Computed values

When CoNi in R-3m is calculated with GGA-PBEsol, the E_form is 0.01 eV/atom.

We ran GGA-PBEsol on Mn8Ge in I4/mmm and found that its E_form is -0.06 eV/atom.